beta-lithium orthotantalate, +2% uniaxial strain along [001], other dimensions held; DFT-PBEsol; energy relative to the unstrained cell: 2.039 meV/atom; uniaxial stress, positive in tension: 4.011 GPa
tantalum phosphide (I41md, tetragonal), -2% uniaxial strain along [001]; DFT (r2SCAN); energy relative to the unstrained cell: 4.685 meV/atom; uniaxial stress, positive in tension: -5.114 GPa
2H-cuprous chromite, +0.75% biaxial strain in the (0001) plane; rigid-ion Morse (force field); energy relative to the unstrained cell: 1.189 meV/atom; mean in-plane stress, positive in tension: 2.230 GPa
antifluorite potassium hexachlorostannate, -1.5% uniaxial strain along [110]; DFT-PBEsol; energy relative to the unstrained cell: 0.638 meV/atom; uniaxial stress, positive in tension: -0.352 GPa
RhSn2 (Cmce, orthorhombic), -2% uniaxial strain along [100]; DFT-PBEsol; energy relative to the unstrained cell: 3.596 meV/atom; uniaxial stress, positive in tension: -2.862 GPa
ordered Sr0.5Ca0.5Mg2O3 (C2/m, monoclinic), +1% biaxial strain in the (001) plane; DFT-PBEsol; energy relative to the unstrained cell: 1.818 meV/atom; mean in-plane stress, positive in tension: 2.657 GPa
nickel oxide (R-3m, rhombohedral), -0.75% uniaxial strain along [1-100]; PET-OMat-S (machine-learned potential); energy relative to the unstrained cell: 0.398 meV/atom; uniaxial stress, positive in tension: -1.730 GPa
WCrSi4C6 (P3m1, trigonal), +2.4% biaxial strain in the (0001) plane; SevenNet-l3i5 (machine-learned potential); energy relative to the unstrained cell: 14.05 meV/atom; mean in-plane stress, positive in tension: 8.285 GPa
Ti3Mo5 (P4/mmm, tetragonal), +2.4% biaxial strain in the (110) plane; r²SCAN+SOC (remark: doubtful); energy relative to the unstrained cell: 12.50 meV/atom
In4Al3NAs6 (R3m), +1.5% biaxial strain in the (0001) plane; PET-OMAD-S+D3(BJ) (machine-learned potential); energy relative to the unstrained cell: 4.158 meV/atom; mean in-plane stress, positive in tension: 1.892 GPa
ordered MnSn0.5Ge0.5 (I4mm, tetragonal), +1% biaxial strain in the (001) plane; MACE-MPA-0 (machine-learned potential); energy relative to the unstrained cell: 0.511 meV/atom; mean in-plane stress, positive in tension: 0.492 GPa
Sc5IrIn4 (P4/mmm, tetragonal), +0.5% biaxial strain in the (001) plane; MACE-MPA-0 (machine-learned potential); energy relative to the unstrained cell: 0.199 meV/atom; mean in-plane stress, positive in tension: 0.290 GPa
Mn3AlB4 (Pmmm, orthorhombic), -1% biaxial strain in the (001) plane; SevenNet-l3i5 (machine-learned potential) (remark: doubtful: it relaxed to a cell whose proportions differ from the given one's by over 8%); energy relative to the unstrained cell: 2.029 meV/atom; mean in-plane stress, positive in tension: -3.816 GPa
PdNiGe2 (P21/m, monoclinic), -3.6% uniaxial strain along [001]; rev-vdW-DF2 (remark: doubtful); energy relative to the unstrained cell: 6.151 meV/atom
ordered Hg0.8Zn0.2Se0.4Te0.6 (R3m, rhombohedral), +3% shear strain between [0001] and [1-100]; Stillinger-Weber (force field); energy relative to the unstrained cell: 1.323 meV/atom; shear stress: 0.470 GPa
Ti2Ag5 (I4/mmm), +0.75% uniaxial strain along [100]; EAM (force field); energy relative to the unstrained cell: 0.232 meV/atom; uniaxial stress, positive in tension: 0.556 GPa
W2MoSe6 (P-6m2, hexagonal), +1.5% biaxial strain in the (0001) plane; PET-MAD-S 1.6+D3(BJ) (machine-learned potential); energy relative to the unstrained cell: 5.971 meV/atom; mean in-plane stress, positive in tension: 2.921 GPa
hafnium monoxide (P-62m, hexagonal), -3% uniaxial strain along [11-20], other dimensions held; DFT (r2SCAN); energy relative to the unstrained cell: 14.45 meV/atom; uniaxial stress, positive in tension: -12.71 GPa
CdBi2S4 (R-3m, rhombohedral), -0.75% uniaxial strain along [1-100]; MACE-MPA-0+D3(BJ) (machine-learned potential); energy relative to the unstrained cell: 0.283 meV/atom; uniaxial stress, positive in tension: -0.499 GPa
MnPd11 (Immm, orthorhombic), +0.8% biaxial strain in the (001) plane; PET-OMat-S (machine-learned potential) (remark: not the ground state); energy relative to the unstrained cell: 0.653 meV/atom; mean in-plane stress, positive in tension: 0.857 GPa
ordered K0.5Na0.5SrCl3 (R3, rhombohedral), +0.75% uniaxial strain along [11-20]; PET-OMat-S+D3(BJ) (machine-learned potential); energy relative to the unstrained cell: 0.101 meV/atom; uniaxial stress, positive in tension: 0.149 GPa
ordered Sn0.5Ge0.5SSe (Cm, monoclinic), +2% biaxial strain in the (100) plane; PET-MAD-S 1.6+D3(BJ) (machine-learned potential); energy relative to the unstrained cell: 8.573 meV/atom; mean in-plane stress, positive in tension: 2.930 GPa
Sn3Ge12Pb (P3m1), +1% uniaxial strain along [11-20]; DFT (r2SCAN); energy relative to the unstrained cell: 0.601 meV/atom; uniaxial stress, positive in tension: 0.907 GPa
CaTiP2O8 (C2/m, monoclinic), +1.2% biaxial strain in the (100) plane; SevenNet-l3i5 (machine-learned potential); energy relative to the unstrained cell: 1.921 meV/atom; mean in-plane stress, positive in tension: 1.969 GPa